DFT results

Calculations on Ti3BC (space group Cmcm, orthorhombic) with r2SCAN yield a magnetization M of 0.00 Bohr magnetons per atom.
Calculations on NbFe2Rh3 (space group P4/mmm, tetragonal) with r2SCAN (remark: the magnetic order is undecided) yield a magnetization M of 0.94 Bohr magnetons per atom.
Calculations on BiSnGeO5 (space group P1, triclinic) with r²SCAN+rVV10 yield a magnetization M of 0.00 Bohr magnetons per atom.
With r2SCAN, we obtain for L11 PtAg a magnetization M of 0.00 Bohr magnetons per atom.
Calculations on Fe2Ga2Te5 (space group C2) with r²SCAN+rVV10 yield a magnetization M of 0.00 Bohr magnetons per atom.
With r2SCAN, we obtain for CaMgIn2O5 (space group Pbam, orthorhombic) a magnetization M of 0.00 Bohr magnetons per atom.
Calculations on Mg2Ga2O5 (space group P-1) with r2SCAN yield a magnetization M of 0.00 Bohr magnetons per atom.
Calculations on Fe3O2F5 (space group Cc, monoclinic) with r²SCAN+U yield a magnetization M of 0.00 Bohr magnetons per atom.
Calculations on Na2BeCl4 (space group Pnma, orthorhombic) with r²SCAN0 yield a magnetization M of 0.00 Bohr magnetons per atom.
With r2SCAN, we obtain for Ti2GeO2 (space group P63/mmc, hexagonal) a magnetization M of 0.00 Bohr magnetons per atom.
Calculations on Na3Si3N5 (space group Cm, monoclinic) with HSE06 yield a magnetization M of 0.00 Bohr magnetons per atom.
Calculations on wurtzite ZnSe with HSE06 yield a magnetization M of 0.00 Bohr magnetons per atom.
Calculations on K2SiF6 (space group Fm-3m, cubic) with r²SCAN+rVV10 yield a magnetization M of 0.00 Bohr magnetons per atom.
With r²SCAN+rVV10, we obtain for Mn2SBr2 (space group Cmcm) a magnetization M of 0.00 Bohr magnetons per atom.
Calculations on YMoAlC (space group I4mm, tetragonal) with r2SCAN yield a magnetization M of 0.00 Bohr magnetons per atom.
With r2SCAN, we obtain for BaCo4N2 (space group P1, triclinic) (remark: the magnetic order is undecided) a magnetization M of 0.98 Bohr magnetons per atom.